Calculated properties

Within RPBE//rev-vdW-DF2, cyclo[C(O)CCHCHCHCCHCH](ads) → CHCHCCHCHCHCCO(ads) on Rh(100) is found to have an activation energy (Ea) relative to the adsorbed reactant state of 0.67 eV.
Within r2SCAN+rVV10//rev-vdW-DF2, the dissociation of adsorbed NH3 to adsorbed NH2 and H on Mo(321) with 1.8 preadsorbed acetylacetonate ligands per nm² (1.67 nm² cell, acac: acetylacetonate) (remark: the same calculation in rev-vdW-DF2 missed its lab check on clean surfaces' barriers; the layer has a lower arrangement that the search missed) is found to have an activation energy (Ea) relative to the adsorbed reactant state of 0.61 eV and a transition-state energy relative to the separately adsorbed products of 2.27 eV.
the reaction CH3CH(CH3)OH* → CH3C(CH3)OH* + H* on Ru(0001) precovered with 1.9 chd per nm² (1.59 nm² cell, chd: 1,3-cyclohexadiene) was studied in optB88-vdW//rev-vdW-DF2 (remark: the same calculation in rev-vdW-DF2 missed its lab check on clean surfaces' barriers), where its activation energy (Ea) relative to the adsorbed reactant state equals 1.00 eV.
Within r2SCAN+rVV10//rev-vdW-DF2, the reaction Ir(EtCp)(cod)* → Ir(cyclo[C(CHCH3)CHCHCHCH])(cod)* + H* on Ir(211) precovered with 5.5 H per nm² (1.82 nm² cell, cod: 1,5-cyclooctadiene) (remark: the same calculation in rev-vdW-DF2 missed its lab check on clean surfaces' barriers; an adsorbate's ring lies on the surface, and has nearly left its metal) is found to have an activation energy (Ea) relative to the adsorbed reactant state of 0.63 eV.